Ta2V3Mn (space group R-3m), (10-17) surface, no spin by DFT-PBEsol → E$_{surf}$ 3.59 J m⁻²
GdPd2Al3 (space group P6/mmm) by DFT-r2SCAN → shear modulus μ 69 GPa, tensile modulus 174 GPa
CuAu-ordered CuInTe2 (space group P-4m2) by r2SCAN+rVV10 → elongation of the crystal's equilibrium form 1, equilibrium morphology flatness 1.36, average surface energy of the equilibrium crystal shape 0.48 J m⁻², E$_{form}$ (5 nm NP) -0.212 eV atom⁻¹, Wulff shape sphericity Ψ 0.91
MnO$_6$Pd$_3$ (space group Cmmm, orthorhombic) by r2SCAN+U → maximum on-site magnetic moment 4.20 μ_B, μ$_{0M}$ 0.00 T, lowest energy among non-FM spin configurations, referenced to FM -30 meV per magnetic atom
monazite-type neodymium arsenate(011) by DFT-r2SCAN (remark: 4f levels left out) → ionisation energy 7.46 eV
AlBa$_2$Ge$_2$ (space group Immm, orthorhombic) by DFT-r2SCAN → bulk modulus B$_0$ 38 GPa
LuCu2Si2 (space group I4/mmm), (112) surface, sites: 1 by RPA, on RPBE's structures → hydrogen adsorption energy in the random phase approximation -0.53 eV
Fe$_3$SiZr$_2$(0001) (space group P6$_3$/mmc, hexagonal) by RPBE → adsorption energy of atomic oxygen at the GGA-RPBE level -1.325 eV
Cu7Ge (space group P-6m2), (10-10) surface by RPBE (remark: on the Cu side of (10−10), nearest to Cu) → RPBE activation energy for O$_2$ dissociation from the gas phase 0.01 eV
Bi$_2$Pb$_2$S$_6$Sr$_3$Te$_2$ (space group P$\bar{3}$m1, trigonal) by r2SCAN+rVV10 → ΔH$_f$ -1.28 eV atom⁻¹
F$_{24}$Mn$_{16}$O$_3$Te (space group I222, orthorhombic) by r2SCAN+U → mass density 4.35 g/cm3, energy relative to competing phases 47 meV/atom
CuNaS$_3$Ti (space group Pnma, orthorhombic) by r2SCAN+rVV10 → bulk modulus B$_0$ 50 GPa